Compound, Space group, Case, Theory, Remark, Formation energy [eV]
Nb4AsP3, C2, "neutral As-on-Nb antisite (site 2 of 3), 32-atom cell, from the pure elements", PBE, -, 4.13
Ti3Sb, Pm-3n, "neutral Ti vacancy, 32-atom cell, Ti-rich", PBEsol, -, 1.45
Ti2CN, #166, "neutral N-site vacancy, relative to the pure elements, supercell of 32 atoms", r2SCAN, -, 3.15
GaSb, -, "neutral Sb self-interstitial, in the antimony-rich limit, using a cell of 32 atoms", r2SCAN+D3(BJ), doubtful: it includes the strain energy of another functional's geometry, 3.28